Calculated properties

Calculations on the Σ3 (112)[1-10] symmetric tilt grain boundary in bcc Mo with r²SCAN (remark: this method missed its lab check) yield a grain boundary energy of 0.627 J/m² and an excess volume per area of 0.07 Å.
With r²SCAN, we obtain for the 41° (1 -1 3)/(-2 -3 4) asymmetric grain boundary in MnP-type RhSi (remark: not checked against measurements) a grain boundary energy of 1.29 J/m².
With PBEsol, we obtain for the asymmetric 52.2° grain boundary (3 -4 0)/(2 -11 10) (Σ75) in bcc Ta (remark: not checked against measurements; may depend on the cell's size) a grain boundary energy of 1.33 J/m².
With r²SCAN, we obtain for the Σ3 (33-2)//(-1 -1 14) asymmetric tilt boundary about [1-10] in body-centered cubic tungsten (remark: this method missed its lab check) a grain boundary energy of 1.68 J/m² and an excess volume per area of 0.17 Å.
With RPBE, we obtain for the twin boundary with (213) boundary plane in WSi2 (C11b structure) (remark: not checked against measurements) a grain boundary energy of 0.941 J/m².
Calculations on the Σ25 (430)[001] symmetric tilt grain boundary in CsCl-type RuAl with r²SCAN (remark: not checked against measurements; may depend on the cell's size) yield a grain boundary energy of 1.488 J/m² and an excess volume per area of 0.27 Å.
Calculations on the (-112)-oriented twin boundary within monoclinic ZrO2 with PBEsol (remark: not checked against measurements; a lower structure may exist; may depend on the cell's size) yield a grain boundary energy of 1.285 J/m².
With r²SCAN, we obtain for the Σ9 (221) twin boundary in B20 CoSi (remark: not checked against measurements; r2SCAN probably overstates its magnetism) a grain boundary energy of 1.235 J/m² and an excess volume per area of 0.31 Å.
With r²SCAN, we obtain for the Σ13 (31-40)[0001] symmetric tilt grain boundary in hcp Zr (remark: this method missed its lab check; may depend on the cell's size) a grain boundary energy of 0.5 J/m² and an excess volume per area of 0.06 Å.
With RPBE, we obtain for the Σ3 (112)[1-10] symmetric tilt grain boundary in bcc Nb (remark: the same calculation in r2SCAN missed its lab check; sensitive to the k-points) a grain boundary energy of 0.237 J/m².
With PBEsol, we obtain for the asymmetric 61.9° grain boundary (1 -5 5)/(-7 -1 1) (Σ17) in CsCl-type NiAl (remark: not checked against measurements) a grain boundary energy of 1.12 J/m².
Calculations on the Σ7 (111) twist grain boundary in fcc Rh with PBEsol (remark: the same calculation in r2SCAN missed its lab check) yield a grain boundary energy of 0.741 J/m².
Calculations on the Σ5 (310)[001] symmetric tilt grain boundary in fcc Cu with PBEsol (remark: the same calculation in r2SCAN missed its lab check) yield a grain boundary energy of 1.017 J/m².
With PBEsol, we obtain for the asymmetric 43.2° grain boundary (5 -8 4)/(-10 -2 1) (Σ35) in fluorite PtAl2 (remark: not checked against measurements; may depend on the cell's size) a grain boundary energy of 0.79 J/m².
Calculations on the Σ57 (227)[1-10] symmetric tilt grain boundary in CsCl-type IrAl with RPBE (remark: not checked against measurements) yield a grain boundary energy of 1.268 J/m².
Calculations on the 82° (2 -1 -3)/(-3 1 -16) asymmetric grain boundary in Os2Al3-type Ru2Al3 with PBEsol (remark: not checked against measurements) yield a grain boundary energy of 1.64 J/m².
With HSE06, we obtain for the Σ3 (11-1)/(-1-15)[1-10] asymmetric tilt grain boundary in rock-salt MgO (remark: not checked against measurements) a grain boundary energy of 2.476 J/m².
With r²SCAN, we obtain for the (100)-oriented twin boundary within monoclinic HfO2 (remark: not checked against measurements) a grain boundary energy of 0.073 J/m² and an excess volume per area of 0.02 Å.
With PBEsol, we obtain for the Σ = 3 (22-1)/(001) asymmetrical tilt boundary about [1-10] in silicon with the diamond cubic structure (remark: not checked against measurements) a grain boundary energy of 0.514 J/m².
Calculations on the asymmetric 22.6° grain boundary (13 -11 3)/(7 13 -9) (Σ13) in fcc Ir with RPBE (remark: not checked against measurements) yield a grain boundary energy of 1.48 J/m².
With RPBE, we obtain for the Σ51 (551)[1-10] symmetric tilt grain boundary in fluorite CoSi2 (remark: not checked against measurements; may include another fault beside the boundary; a lower structure may exist; may depend on the cell's size) a grain boundary energy of 0.805 J/m².
Calculations on the WC(21-31) twin GB (WC prototype) with RPBE (remark: not checked against measurements) yield a grain boundary energy of 3.395 J/m².
Calculations on the symmetrical tilt grain boundary (20-23)[1-210] in hcp osmium with RPBE (remark: the same calculation in r2SCAN missed its lab check) yield a grain boundary energy of 2.082 J/m².
Calculations on the Σ13 (510)[001] symmetric tilt grain boundary in rock-salt TiN with RPBE (remark: not checked against measurements) yield a grain boundary energy of 1.634 J/m².
Calculations on the (50-52) twin grain boundary in WC-structured TaN with r²SCAN (remark: not checked against measurements; a lower structure may exist) yield a grain boundary energy of 2.872 J/m² and an excess volume per area of 0.64 Å.
With r²SCAN, we obtain for the [1-210](10-15) symmetric tilt GB (tilt axis, then GB plane) in hcp Hf (remark: this method missed its lab check) a grain boundary energy of 1.031 J/m² and an excess volume per area of 0.12 Å.
Calculations on the asymmetric 27.8° grain boundary (2 -8 7)/(-10 4 1) (Σ13) in fcc Al with r²SCAN (remark: not checked against measurements; sensitive to the k-points) yield a grain boundary energy of 0.62 J/m².
Calculations on a (210) twin in C54-type TiSi2 (a shortest, c longest) with r²SCAN (remark: not checked against measurements) yield a grain boundary energy of 1.674 J/m² and an excess volume per area of 0.33 Å.
Calculations on the symmetrical tilt grain boundary (11-23)[1-100] in hcp titanium with RPBE (remark: the same calculation in r2SCAN missed its lab check; may depend on the cell's size; the boundary is a wide layer) yield a grain boundary energy of 0.683 J/m².
Calculations on the Σ83 (119)[1-10] symmetric tilt grain boundary in rock-salt TaC with PBEsol (remark: not checked against measurements) yield a grain boundary energy of 2.152 J/m².
Calculations on the Σ51 (117)[1-10] symmetric tilt grain boundary in rock-salt ZrN with PBEsol (remark: not checked against measurements) yield a grain boundary energy of 2.669 J/m².
Calculations on the asymmetric 54° grain boundary (-10 -3 -1)/(9 4 -3) in θ-CuAl2 with PBEsol (remark: not checked against measurements) yield a grain boundary energy of 0.59 J/m².